Computed values

compound; symmetry; case; theory; remark; result
Li3 O4 Ta1; P2/c; neutral missing Li atom (site 1 of 6), 48-atom cell; TASK; -; "total magnetic moment per cell 1 μB; highest spin moment of any atom 0.544 μB"
orthorhombic BeSiN2; Pna21; Au substituting for Be, 1 in 8; PBEsol+SOC; -; "total magnetic moment per cell 0.968 μB; highest spin moment of any atom 0.342 μB; magnitude of the largest atomic orbital magnetic moment 0.024 μB"
Ag1 Ge1 Rh1 S4; Imma; S-site P (next to 1 Ag, 1 Ge and 2 Rh), 1 in 16; hybrid DFT (HSE06); doubtful; "total magnetic moment per cell 0.500 μB; highest spin moment of any atom 0.101 μB"
Cs2 I6 Li1 Y1; Fm-3m; neutral missing Y atom, 40-atom cell; r²SCAN+rVV10; doubtful: the moment doesn't fit the electron count, so bands are partly filled on this k-mesh; "total magnetic moment per cell 1.478 μB; highest spin moment of any atom 0.133 μB"
Br1 Cs1 F2 Sn1; Cm; neutral missing F atom, 35-atom cell; AM05; -; "total magnetic moment per cell 1 μB; highest spin moment of any atom 0.680 μB"
Al1 C1 Cr1 Ta1; P-6m2; neutral missing Cr atom, 32-atom cell; hybrid DFT (HSE06); doubtful; total magnetic moment per cell 10.69 μB
trirutile NiTa₂O₆; -; Ta-site Cd, 1 in 8; DFT (r2SCAN); -; "total magnetic moment per cell 5 μB; highest spin moment of any atom 1.512 μB"
ordered In₀.₂₅Al₀.₇₅Te; P6₃mc; Te-site Bi (site 1 of 4), 1 in 24; N12; doubtful: the moment doesn't fit the electron count, so bands are partly filled on this k-mesh; "total magnetic moment per cell 0.556 μB; highest spin moment of any atom 0.072 μB"
Ca3 O5 Si1; P6₃mc; neutral missing Ca atom, 36-atom cell; r²SCAN+D3(BJ)-ATM; doubtful; total magnetic moment per cell 2 μB
half-Heusler TiPtGe; -; Pt-site Be, 1 in 8; DFT (PBEsol); doubtful; "total magnetic moment per cell 0.113 μB; highest spin moment of any atom 0.015 μB"
Cu2C3S3; P-1; V substituting for Cu (site 1 of 3), 1 in 8; HSE03; -; "total magnetic moment per cell 1.064 μB; highest spin moment of any atom 2.009 μB"
MgS2O7; P-1; Au substituting for Mg (site 1 of 2), 1 in 4; DFT (r2SCAN); -; "total magnetic moment per cell 1 μB; highest spin moment of any atom 0.612 μB"
La6OsI10; P-1; neutral Os interstitial, 34-atom cell; r²SCAN+D3(BJ)-ATM; -; "total magnetic moment per cell 2 μB; highest spin moment of any atom 0.156 μB"
CaCoC2O6; R-3; neutral Ca-on-Co antisite, 40-atom cell; MVS; -; "total magnetic moment per cell 8.996 μB; highest spin moment of any atom 2.749 μB"
Br6 Ga2 Pb1; R3; neutral missing Br atom (site 2 of 2), 36-atom cell; DFT-LDA; -; "total magnetic moment per cell 1 μB; highest spin moment of any atom 0.404 μB"
KNaMg2P2; P4mm; neutral P vacancy (site 1 of 2), 24-atom cell; DFT (PBEsol); doubtful: the moment doesn't fit the electron count, so bands are partly filled on this k-mesh; "total magnetic moment per cell 0.850 μB; highest spin moment of any atom 0.014 μB"
LaSO; Cmce; Cl substituting for S, 8.33% Cl; DFT (PBEsol); doubtful: the moment doesn't fit the electron count, so bands are partly filled on this k-mesh; "total magnetic moment per cell 0.820 μB; highest spin moment of any atom 0.259 μB"
tialite (Al₂TiO₅); -; Ti-site Fe, 1 in 6; DFT (r2SCAN); -; "total magnetic moment per cell 4 μB; highest spin moment of any atom 3.174 μB"
ordered GaP₀.₇₅Sb₀.₂₅; R3m; neutral Ga-on-P antisite defect (site 2 of 3), 32-atom cell; DFT (PBEsol); doubtful; "total magnetic moment per cell 0.145 μB; highest spin moment of any atom 0.027 μB"
Y6MoO12; R-3; Hf substituting for Y, 1 in 12; r²SCAN+D3(BJ); -; total magnetic moment per cell 1 μB
Al2O3; Pbcn; Er substituting for Al, 1 in 16; DFT (r2SCAN); -; "total magnetic moment per cell 3 μB; highest spin moment of any atom 2.933 μB"
full-Heusler Ba₂AuSb; -; neutral Au-on-Sb antisite defect, 32-atom cell; DFT (PBEsol); doubtful: the moment doesn't fit the electron count, so bands are partly filled on this k-mesh; "total magnetic moment per cell 1.538 μB; highest spin moment of any atom 0.177 μB"
Ca1 H4 O4 P2; C2/c; neutral missing H atom (site 1 of 2), 66-atom cell; vdW-DF-C09; -; "total magnetic moment per cell 1 μB; highest spin moment of any atom 0.492 μB"
S3 Ti1; P2₁/m; S-site Ir (site 2 of 3), 1 in 24; mBEEF; -; "total magnetic moment per cell 0.999 μB; highest spin moment of any atom 0.597 μB"